First-principles data

| crystal | space group | system | method | remark | result |
|---|---|---|---|---|---|
| monoclinic MgCo₂Ga₄Ge | #3 | - | rev-vdW-DF2 | - | magnetization M 0.00 μ_B/atom |
| tetragonal Rb₂TeCl₄ | #139 | (112)-oriented surface | r2SCAN+rVV10 | - | specific surface energy 0.19 J/m^2 |
| cubic Ce₃Ru₂ZnN | #227 | - | PBEsol | - | shear modulus G 28 GPa; elastic modulus 77 GPa |
| monoclinic Be₄ZrN₄ | #15 | - | r2SCAN | - | magnetization M 0.00 μ_B/atom |
| cubic SrCo₇F₁₆ | #225 | - | r2SCAN+U | the magnetic order is undecided | magnetization M 0.12 μ_B/atom |
| orthorhombic SrSmCuS₃ | #62 | (101)-oriented surface | r2SCAN | - | specific surface energy 0.64 J/m^2 |
| orthorhombic NaVB₂O₆ | #36 | - | r2SCAN | - | mean specific surface energy of the Wulff polyhedron 0.22 J/m^2; fraction of the Wulff shape covered by the predominant {hkl} family 68 %; flatness of the minimum-surface-energy crystal shape 8.09 |
| rhombohedral Ta₅CN₄ | #166 | (011̄2)-oriented surface | r2SCAN | - | work function φ 5.00 eV |
| orthorhombic TlIn₁₆Se₇S₁₆ | #25 | - | HSEsol | - | calculated electronic band gap E_g with SOC included 1.03 eV; crystal density 4.30 g/cm3; energy relative to the most stable decomposition products 79 meV per atom |
| spinel CdCr2Se4 | Fd-3m | (100) surface | r2SCAN | may be polar | specific surface energy 0.74 J/m^2 |
| rhombohedral AlRhF₆ | #148 | (112̄0)-oriented surface | r2SCAN | - | ΔE_ads(CO) with the XC functional of this run -2.62 eV |
| orthorhombic Sr₂Bi₂O₇ | #74 | (121)-oriented surface | r2SCAN | may be polar | specific surface energy 1.04 J/m^2 |
| tetragonal LiInI₂ | #122 | - | HSE06+D3 | - | formation enthalpy -0.85 eV per atom |
| trigonal Rh₃CuGa₆ | #156 | (112̄0)-oriented surface | r2SCAN | - | specific surface energy 1.29 J/m^2 |
| Ga3AsS3 | R3m | - | r2SCAN | - | crystal density 4.17 g/cm3; energy relative to the most stable decomposition products 34 meV per atom; E_coh 3.57 eV per atom |
| hexagonal TlGdSe₂ | #194 | - | r2SCAN | - | magnetization M 0.00 μ_B/atom |
| orthorhombic CrSiTeO₈ | #20 | - | r2SCAN | - | average volume per atom 15.8 Å³/atom |
| orthorhombic strontium fluoroberyllate | #63 | (100)-oriented surface | r2SCAN | - | specific surface energy 0.38 J/m^2 |
| Cs4TaAsS3 | P-1 | - | HSE06+D3 | - | formation enthalpy -1.16 eV per atom |
| orthorhombic CsHf₂Ti₄GaSi₉Te₂ | #44 | - | r2SCAN+rVV10 | - | crystal density 6.16 g/cm3; E_coh 5.16 eV per atom; electronic DOS g(E_F) 0.226 per eV per atom |
| C49 titanium disilicide | #63 | (111)-oriented surface | PBEsol | - | specific surface energy 1.85 J/m^2 |
| orthorhombic ordered MgSe₀.₅S₀.₅ | #51 | - | r2SCAN | - | average volume per atom 22.7 Å³/atom |
| W2AlGeB2 | Amm2 | - | PBEsol | - | formation enthalpy -0.16 eV per atom |
| rhombohedral scandium(III) oxide | #167 | - | PBE0 | - | magnetization M 0.00 μ_B/atom |
| tetragonal Zr₂Si₂SbSe | #129 | - | r2SCAN | - | mean specific surface energy of the Wulff polyhedron 0.56 J/m^2; fraction of the Wulff shape covered by the predominant {hkl} family 69 %; flatness of the minimum-surface-energy crystal shape 4.47; elongation of the Wulff shape 1; equilibrium crystal shape (ECS) sphericity Ψ 0.64; formation energy of a 5-nanometer particle -0.788 eV per atom |
| Sr2LaO3 | I4/mmm | - | r2SCAN+rVV10 | - | formation enthalpy -3.03 eV per atom |
| cubic Mg₂GeS₄ | #227 | - | r2SCAN | - | crystal density 3.03 g/cm3; E_coh 3.79 eV per atom |
| orthorhombic Na₂PdSe₂ | #71 | Hᵢ defect | r2SCAN+rVV10, against HSE06's band edges | - | donor level below the CBM 0.21 eV; acceptor charge transition level referenced to the VBM 0.83 eV; depth of the deepest CTL from the closest band edge 0.21 eV; H⁺ interstitial formation energy at the valence band edge 0.79 eV |
| monoclinic La₂₃TcO₂₅(O₂)₁₁F | #6 | - | HSE06 | - | calculated E_gap 3.13 eV |
| triclinic Ni₄V₉O₂₇ | #2 | - | r2SCAN+U | the magnetic order is undecided | magnetization M 0.17 μ_B/atom |
| orthorhombic K₂MgSe₂ | #72 | (110)-oriented surface | r2SCAN+rVV10 | - | specific surface energy 0.37 J/m^2 |
| damiaoite (PtIn₂) | - | (111)-oriented surface | r2SCAN | - | specific surface energy 0.87 J/m^2 |